Simulation summary

Tl2MnUSe4 (space group No. 10) by r2SCAN+rVV10 => formation energy -0.95 eV per atom
Sc3Zr2Co2 (space group No. 12) by r2SCAN => formation energy -0.14 eV per atom
olivine-type cadmium orthogermanate by r2SCAN => formation energy -1.57 eV per atom
Nb2Fe5SiB2 (space group P4/mbm) by r2SCAN => formation energy -0.30 eV per atom